First-principles data

crystal  symmetry  theory  result  measured
Hf4AuGaN2  P-6m2  r2SCAN+rVV10  electronic density of states near the Fermi level (within about 0.4 eV) 0.336 states/eV per atom  -
Mg3V2O8  R-3m  LDA  theoretical bandgap 3.47 eV  Mg3V2O8 (Cmce): optical gap 3.85 eV (fundamental absorption boundary, optical absorption)